HISS run on MnSn (space group P6/mmm), (10-10) surface, 16.9 Å film (remark: doubtful: it includes the strain energy of another functional's geometry) finished: surface formation energy = 0.35 J/m^2
r2SCAN+rVV10 run on Ti₃Rh₂Pd (space group P4/mmm), (110)-oriented surface, slab thickness = 8.2 Å finished: surface formation energy = 2.18 J/m^2
PET-OMat-S (machine-learned potential) run on CeTiGe (space group I4/mmm), (001)-oriented surface, slab thickness = 7.9 Å finished: surface formation energy = 0.41 J/m^2
HSE06 run on CrNi₂ (space group I4/mmm), (001)-oriented surface, slab thickness = 16.0 Å (remark: doubtful: it includes the strain energy of another functional's geometry) finished: surface formation energy = 2.18 J/m^2
r2SCAN+D3(BJ)-ATM run on LaRhSn₂ (space group Cmcm), (100)-oriented surface, slab thickness = 11.3 Å finished: surface formation energy = 1.29 J/m^2
HSE06 run on Ra2TlTaO6 (space group Fm-3m), (110) surface, 6.0 Å film finished: surface formation energy = 1.03 J/m^2
HSE06 run on InSn₃ (space group P6₃/mmc), (0001)-oriented surface, slab thickness = 5.5 Å (remark: doubtful: it includes the strain energy of another functional's geometry) finished: surface formation energy = 0.25 J/m^2
BEEF-vdW run on TiCo3Al2 (space group Cmmm), (010) surface, 18.3 Å film (remark: doubtful: it includes the strain energy of another functional's geometry) finished: surface formation energy = 2.19 J/m^2